Ga2RaH6 [R3m] was studied in r2SCAN (remark: doubtful), where its electron effective mass equals 0.48 m_e. Within SCAN+rVV10, SrBaK2Sb2 [P-4m2] is found to have an electron effective mass of 0.23 m_e. KLi2Bi [Pmmn] was studied in WC (remark: doubtful: the gap is so narrow that the bands may be inverted), where its electron effective mass equals 0.09 m_e. Within vdW-DF2, BaSrPb2Br8 [P-1] (remark: doubtful) is found to have an electron effective mass of 0.63 m_e. Within r2SCAN+SOC, CdPb4STe4 [R-3m] (remark: doubtful: the gap is so narrow that the bands may be inverted) is found to have an electron effective mass of 0.08 m_e. ZnVSrF6 [P312] was studied in r2SCAN+D3(BJ), where its electron effective mass equals 0.57 m_e. PbSnMg2S2Se2 [Cm] was studied in r2SCAN, where its electron effective mass equals 0.31 m_e. Cd2MgC3N6 [C2/m] was studied in PBEsol (remark: doubtful), where its electron effective mass equals 0.70 m_e. Tl2HgCl2 [I4/mmm] was studied in r2SCAN, where its electron effective mass equals 0.35 m_e. Al2Zn2Se5 [P-3m1] was studied in TM, where its electron effective mass equals 0.31 m_e. In3YSb2Se6 [Cm] was studied in r2SCAN (remark: doubtful), where its electron effective mass equals 0.29 m_e. Within HISS, K3BrCl2F6 [C2/m] is found to have an electron effective mass of 0.99 m_e. Within OFR2, Au2RbCsTe2Se4 [C2] is found to have an electron effective mass of 0.34 m_e. Al2B6N5P3 [P3m1] was studied in HLE17, where its electron effective mass equals 0.72 m_e. AuAlTe2 [I-42d] was studied in SOGGA (remark: doubtful: the gap is so narrow that the bands may be inverted), where its electron effective mass equals 0.04 m_e. Within r2SCAN, InTl4Br3I2 [C2/m] is found to have an electron effective mass of 0.30 m_e.